{"formula": "TaVSe5", "sg": "#6", "case": "at 1 gigapascals", "xc": "GGA-PBEsol", "volume per atom [Å³/atom]": 25.9}
{"formula": "CdSnSTe", "sg": "#123", "xc": "LDA", "volume per atom [Å³/atom]": 25.0}
{"formula": "PbSn4Se5", "sg": "#139", "case": "uniaxial strain ∥ [100]: +2.25%", "xc": "vdW-DF-C09", "volume per atom [Å³/atom]": 27.8}
{"formula": "Rb2NaBiCl6", "sg": "#123", "case": "+1% (001) biaxial strain", "xc": "LDA", "volume per atom [Å³/atom]": 30.9}
{"formula": "ordered Ge0.5Si0.5O2", "sg": "#14", "case": "uniaxial strain ∥ [001]: -0.75%", "xc": "GGA-PBEsol", "volume per atom [Å³/atom]": 8.6}
{"formula": "Cd2Sb2Te5", "sg": "#164", "xc": "PET-OMat-S+D3(BJ) (machine-learned potential)", "volume per atom [Å³/atom]": 29.5}
{"formula": "RuCo3Si4", "sg": "#146", "xc": "MACE-MPA-0 (machine-learned potential)", "volume per atom [Å³/atom]": 11.4}
{"formula": "PbCuTe2", "sg": "P4/mmm", "xc": "LDA", "volume per atom [Å³/atom]": 26.7}
{"formula": "Sr2HfTiO6", "sg": "#87", "xc": "GGA-PBEsol", "volume per atom [Å³/atom]": 12.6}
{"formula": "TiWO5", "sg": "Pmn21", "case": "+1% biaxial strain in the (001) plane", "xc": "MACE-MPA-0 (machine-learned potential)", "volume per atom [Å³/atom]": 13.9}
{"formula": "LaPd2Ge2", "sg": "#139", "case": "uniaxial strain ∥ [100]: +2%", "xc": "SevenNet-0 (machine-learned potential)", "volume per atom [Å³/atom]": 20.0}
{"formula": "ordered Ga0.5In0.5N", "sg": "#156", "xc": "revPBE", "volume per atom [Å³/atom]": 14.2}